DFT results

the zinc gallium tin nitride ZnGa<sub>2</sub>SnN<sub>4</sub> [Pm] was studied in DFT-r2SCAN, where its aggregate shear-wave velocity V<sub>S</sub> equals 3.709 km s⁻¹ and its θ<sub>D</sub> from elastic constants equals 531.3 K. Within DFT-r2SCAN, strontium arsenide [R-3c] is found to have an aggregate shear-wave velocity V<sub>S</sub> of 2.005 km s⁻¹ and a θ<sub>D</sub> from elastic constants of 199.7 K.